Pt<sub>9</sub>RuMg<sub>2</sub> [P4/mmm], cobalt on the ruthenium site, sublattice concentration 1/4 / r²SCAN (remark: doubtful: the cells may be in different spin or electronic states, so their differences needn't come from the stated change) / volume change per atom 0.101 %
AgNCO [P2<sub>1</sub>/m], chlorine on the oxygen site, sublattice concentration 1/8 / r2SCAN+D3(BJ) (remark: doubtful) / volume change per atom 1.102 %
YbAs [Fm-3m], Ti substituting for Yb, 1 in 16 / r²SCAN / volume change per atom -1.869 %
Ni<sub>4</sub>PtHf [F-43m], cobalt on the platinum site, sublattice concentration 1/4 / r²SCAN (remark: doubtful: the cells may be in different spin or electronic states, so their differences needn't come from the stated change) / volume change per atom -0.271 %
HgGeF<sub>6</sub> [R-3], indium on the mercury site, sublattice concentration 1/4 / r²SCAN (remark: doubtful) / volume change per atom 1.023 %
Mn3Fe5 [R-3m], Cu substituting for Fe (site 3 of 3), 20% Cu / GGA-PBEsol (remark: doubtful) / volume change per atom 3.096 %
α-magnesium silver antimonide, cadmium on the silver site (9-fold site), sublattice concentration 1/8 / r²SCAN / volume change per atom 1.974 %
MgTiF6 [R-3], Sb substituting for Ti, 1 in 4 / r²SCAN (remark: doubtful: the cells may differ in a second way, such as a distortion that only some of them made, so their differences needn't come from the stated change) / volume change per atom -5.186 %
In [I4/mmm], Ni substituting for In, 1 in 32 / GGA-PBEsol / volume change per atom -1.560 %
hcp metallic silver, substitutional niobium atom, 6.25% Nb-doped / r²SCAN (remark: doubtful: the differences between the cells may be largely numerical noise or rounding) / volume change per atom 0.129 %
Mg<sub>5</sub>Sr [P6/mmm], lead on the magnesium site (6-fold site), 6.67% Pb-doped / r²SCAN / volume change per atom 0.225 %
BiAu<sub>3</sub>Ca<sub>2</sub> [P6/mmm], magnesium on the calcium site (next to 8 Au, 4 Bi and 2 Ca), 25% Mg-doped / r²SCAN (remark: doubtful: the k-mesh, or the interpolation on it, may be too coarse) / volume change per atom -2.857 %
Zn<sub>2</sub>Sn<sub>3</sub>CdO<sub>6</sub> [Pm], sulfur on the oxygen site (site 3 of 6), sublattice concentration 1/12 / r2SCAN+D3(BJ) / volume change per atom 5.740 %
1T-platinum disulphide, calcium on the platinum site, sublattice concentration 1/9 / r2SCAN+rVV10 (remark: doubtful: the k-mesh, or the interpolation on it, may be too coarse) / volume change per atom 3.012 %
barium fluorozirconate [Cmme], bromine on the fluorine site (3-fold site), sublattice concentration 1/24 / GGA-PBEsol / volume change per atom 5.118 %
indium monoarsenide, rhenium on the indium site, 12.5% Re-doped / r²SCAN (remark: doubtful) / volume change per atom -2.648 %
cadmium monoxide [Fm-3m], lutetium on the cadmium site, 25% Lu-doped / r²SCAN (remark: doubtful) / volume change per atom 3.535 %
lithium antimony hexafluoride [R-3], zinc on the lithium site, sublattice concentration 1/4 / r²SCAN / volume change per atom 3.018 %
In<sub>9</sub>Mg<sub>2</sub>Sr [P4/mmm], gold on the magnesium site, sublattice concentration 1/8 / r²SCAN / volume change per atom 0.550 %
filled skutterudite Fe4EuSb12, Cr_Fe, substituted fraction x = 1/8 / GGA-PBEsol (remark: not the ground state; doubtful: the cells may be in different spin or electronic states, so their differences needn't come from the stated change) / volume change per atom 1.314 %
Sn<sub>2</sub>Ag<sub>5</sub>Pd [P3m1], lithium on the silver site (site 3 of 5), 5% Li-doped / r²SCAN / volume change per atom -0.176 %